{"compound": "gas-phase dissociation Ta(NtBu)(NEtMe)2 → Ta(NtBu)(NEtMe) + NEtMe", "method": "r2SCAN-D4//ωB97X-D3(BJ)", "remark": "not checked against measurements", "bond dissociation energy (BDE) at 0 K [eV]": 3.91}
{"compound": "isolated system of one neutral xenon atom and one neutral osmium atom", "system": "lowest state found, head-on (180° c.m. scattering), c.m. energies", "method": "scalar-relativistic CCSD(T)", "remark": "not checked against measurements; lacks spin-orbit coupling, which matters here; less sure, as one determinant describes the pair poorly", "distance of closest approach at 3 eV [Å]": 2.148}
{"compound": "regular O atom near the a-HfO2/a-InGaZn4O7 interface", "system": "0.6 Å into the amorphous InGaZn4O7 from interface 1, total charge +1, reaction: O-H → H on another O, sought towards the channel's middle", "method": "HISS", "remark": "one path at one site in one model; not checked against measurements", "forward barrier height [eV]": 0.11, "activation energy for the reverse reaction, Ea,r [eV]": 0.18, "reaction energy (negative = exothermic) [eV]": -0.06}
{"compound": "α-quartz silica", "system": "Mg–N defect pair (Mg_Si–N_O), charge 0, spin 1/2, about C1 symmetry, nucleus: Mg with 3 O at 1.84 to 2.30 Å and 1 N at 2.10 Å, part of the defect, 2.1 Å from the atom with the most spin", "method": "PBEsol on HSE06 geometries", "remark": "the isotropic part lacks core polarization", "A_iso(²⁵Mg) [MHz]": 2.49, "magnesium-25 anisotropic HFCC b defined by A∥ = a_iso + 2b [MHz]": -0.33}
{"compound": "zinc blende AlN co-doped with 4.17% Mg and 4.17% Sn on the cation sites", "system": "zero external stress, random alloy modelled by one Al44Mg2Sn2N48 SQS", "method": "LDA", "remark": "not checked against measurements", "a lattice parameter [Å]": 4.377}
{"compound": "hafnium tin carbide MAX phase", "system": "cell and coordinates from the r²SCAN meta-GGA", "method": "r2SCAN + Boltzmann transport with a constant mean free path", "remark": "this method missed its lab check", "1/(e·abs(mean RH)) at 295 K [×10²² cm⁻³]": 4.68, "ratio of Hall mobility to mean free path (in nm) at 295 K [cm²/Vs]": 0.960}
{"compound": "In-substituted wurtzite Al0.67Sc0.33N (8.33% cation-site substitution)", "system": "stress-free, Al28Sc16In4N48 SQS supercell, one configuration, monodomain", "method": "r2SCAN+rVV10", "remark": "not checked against measurements", "e33 [C/m2]": 2.35, "e31 [C/m2]": -0.70, "e15 [C/m2]": -0.27, "e31,f [C/m2]": -2.16}
{"compound": "TaC", "space_group": "Fm-3m", "system": "Ru migration by the interstitial mechanism", "method": "HSE06 on r2SCAN geometries", "remark": "not checked against measurements; a hybrid on so coarse a k-mesh is unreliable in a metal", "3D migration barrier [eV]": 1.16}
{"compound": "indium antimonide", "space_group": "#216", "system": "substitutional Zr on the In site at the (111) intrinsic stacking fault, net charge +1 e", "method": "PBEsol on rescaled r2SCAN geometries (VASP)", "remark": "not checked against measurements; uncertain by about 0.005 eV from the potential step across the fault", "dopant segregation energy at the site closest to the fault plane, taken from the side of the polar fault with the lower dopant energy, negative values meaning segregation is favored [eV]": -0.131}
{"compound": "iPr-dad adsorbed on Ni(111)", "system": "iPr-dad: 1,4-diisopropyl-1,4-diazabutadiene", "method": "rev-vdW-DF2", "change in zero-point energy upon adsorption [eV]": 0, "adsorbate net charge from Bader charge analysis [e]": -0.63, "change in work function due to adsorption of one adsorbate per 1.32 nm² [eV]": -1.12, "highest harmonic vibrational frequency of the adsorbate [1/cm]": 3013}
{"compound": "MnP-type rhodium silicide", "system": "J ∥ [100] on (010), single crystal, Fuchs-Sondheimer-type diffuse surfaces with p = 0", "method": "r2SCAN + a Boltzmann size-effect model", "remark": "not checked against measurements; its bulk resistivity comes from a calculation that missed its lab check", "295 K resistivity of a 5 nm-thick film [μΩ cm]": 450, "295 K resistivity of a 10 nm-thick film [μΩ cm]": 346, "295 K resistivity of a 20 nm-thick film [μΩ cm]": 294}
{"compound": "gaseous In(OMe)3", "method": "PBE0-D3(BJ)", "R(In-O), central atom-ligand [Å]": 1.973, "q(In) of the central atom, IAO [e]": 1.39, "QTAIM atomic charge q(In) at the central atom [e]": 1.83}
{"compound": "amorphous In-Ga-Zn oxide (In:Ga:Zn = 1:1:2)", "system": "O atom (bonded to 1 Ga and 3 Zn; 3.21 Å from the defect) at an O vacancy holding two H (charge +2; as one H on metal and a hydroxyl; the missing O was bonded to 3 In and 1 Zn; nearest metals Zn at 1.9 Å, In at 2.0 Å, In at 2.3 Å, In at 2.9 Å and Zn at 3.7 Å)", "method": "LAK on r2SCAN geometries", "remark": "such values missed their lab check; a learned potential made the glass; the sign means little, as η is near 1", "C_Q (e²qQ/h) of ¹⁷O [MHz]": -2.18}
{"compound": "monoclinic ZrO2", "space_group": "P21/c", "system": "N on O's site next to interstitial H, charge -1, spin 1/2, on the O site with 3 Zr at a mean 2.09 Å, about C1 symmetry, nucleus: Zr with 6 O at 2.13 to 2.28 Å, 1 N at 2.17 Å and 1 H at 2.41 Å, with the most spin", "method": "r2SCAN on HSE06 geometries", "remark": "hardly checked against measurements for such a metal; this charge is never the stable one; the orbital term is left out, and may be large; the isotropic part lacks core polarization; in a test radical the isotropic part was over 25% off the all-electron value", "⁹¹Zr anisotropic hyperfine coupling constant b (A∥ = a + 2b) [MHz]": -6.76}
{"compound": "O-vacancy defect in low-density a-InGaZnO4 (5.53 g cm⁻³)", "system": "independent structural model 1 with 168 atoms", "method": "HSE06 (relaxed in HSE06) + transition-state theory with r2SCAN prefactors", "remark": "a learned potential made the glass; not checked against measurements", "log10 of the defect diffusivity in cm²/s, charge +2, 100 °C": -21.3, "log10 of the defect diffusivity in cm²/s, charge +2, 200 °C": -17.1, "log10 of the defect diffusivity in cm²/s, charge +2, 300 °C": -14.4, "log10 of the defect diffusivity in cm²/s, charge +2, 400 °C": -12.5}
{"compound": "beta-Ga2O3", "space_group": "C2/m", "system": "Mn on Ga's site, charge 0, spin 2, on the Ga site with 6 O at a mean 2.00 Å, about C1 symmetry, nucleus: Mn with 6 O at 1.92 to 2.21 Å, part of the defect and with the most spin", "method": "PBEsol on HSE06 geometries", "remark": "not checked against measurements", "manganese-55 quadrupolar coupling constant [MHz]": -50.2}
{"compound": "amorphous oxide of Ga and Zn in the atomic ratio 5:1", "system": "Ga atom (bonded to 4 O; 3.60 Å from the defect) at interstitial H (charge +1; as a hydroxyl; nearest metals Ga at 2.3 Å, Ga at 2.4 Å, Ga at 2.5 Å, Ga at 2.5 Å and Ga at 3.1 Å)", "method": "r2SCAN", "remark": "such values missed their lab check; a learned potential made the glass", "quadrupole interaction constant C_Q of the ⁷¹Ga nucleus [MHz]": -14.2, "quadrupole asymmetry parameter η": 0.89}
{"compound": "silicon-I", "system": "Al–Ni defect pair (Al_Si–Ni_i), most favourable atomic arrangement for each defect charge", "method": "HSE06", "relaxation volume of the defect with charge 0 [Å³]": 11.8, "lowest (most negative or least positive) strain derivative of the formation energy among defect orientations, (001) biaxial tension, q = 0 [meV/%]": -105, "largest (most positive or least negative) strain derivative of the formation energy among defect orientations, (001) biaxial tension, q = 0 [meV/%]": -64, "dE_f/dε for uniaxial stress ∥ [110] (ε > 0 in tension, q = 0, min. over orientations) [meV/%]": -57, "highest slope of formation energy vs. tensile strain among defect orientations, uniaxial stress along [110], charge 0 [meV/%]": -2}
{"compound": "hydrogenation of the surface acac ligand to Hacac* by N2H4*, leaving NH2NH*, on Ru(0001)", "system": "Hacac: acetylacetone (enol), acac: acetylacetonate", "method": "harmonic transition-state theory on rev-vdW-DF2", "remark": "this method missed its lab check on barriers; close to its periodic image, so may depend on the cell's size; a lower minimum lies just before the saddle", "log₁₀(k1/s⁻¹), forward step, per site with θ = 1 for each adsorbed reactant, T = 200 °C": 11.8, "log₁₀(k1/s⁻¹), forward step, per site with θ = 1 for each adsorbed reactant, T = 300 °C": 11.8, "log₁₀(k1/s⁻¹), forward step, per site with θ = 1 for each adsorbed reactant, T = 400 °C": 11.9}
{"compound": "isolated system of one neutral thallium atom and one neutral bismuth atom", "system": "Φ = V/VC, with VC the bare-nucleus Coulomb repulsion, lowest electronic state found", "method": "scalar-relativistic r2SCAN", "remark": "not checked against measurements", "screening function at an interatomic distance of 1 Å": 0.00457, "screening function at an interatomic distance of 1.1 Å": 0.00322}
{"compound": "polar orthorhombic (Pca21) HfO2 with Al on 6.25% of the cation sites and compensating vacancies on 1.56% of the O sites", "system": "lattice-matched to the polar phase's (001) plane under -1% biaxial strain, own minimum-energy orientation, cation disorder from a single Hf30Al2O63 SQS", "method": "LDA", "remark": "not checked against measurements", "film energy relative to the polar orthorhombic phase (Pca2_1) film [meV per formula unit]": 0.0}
{"compound": "aqueous conversion of [Cu(C3H3O4)(H2O)2] (distorted T-shaped, singlet, ligand bound by 1 carboxyl O, protonated at carboxyl O) to [Cu(C3H3O4)(H2O)] (linear, singlet, ligand bound by 1 carboxyl O, protonated at carboxyl O)", "system": "balanced by liquid water; ligand, in any protonation state: malonate", "method": "PBE0-D3(BJ)/SMD//B3LYP-D4 with no outer waters", "remark": "not checked against measurements", "standard Gibbs energy change (ΔG°, 25 °C) [kJ/mol]": -4.3}
{"compound": "gaseous GaHCl2⁺", "system": "doublet, cation of: dichlorohydridogallium", "method": "ωB97X-D3(BJ)", "distance between the gallium and hydrogen atoms [Å]": 1.516, "Ga–Cl interatomic distance (central atom to ligand) [Å]": 2.175, "Cl-Ga-Cl bond angle [deg]": 76, "Cl–Ga–H angle [deg]": 142}
{"compound": "reaction TiCpCl3* + SiH3* → TiCpCl2* + SiH3Cl* on Si-terminated C54-TiSi2(111)", "method": "optB88-vdW//rev-vdW-DF2", "remark": "the same calculation in rev-vdW-DF2 missed its lab check; only an estimate, as no saddle converged", "ETS − EIS, with the reactants adsorbed separately as the initial state [eV]": 0.54}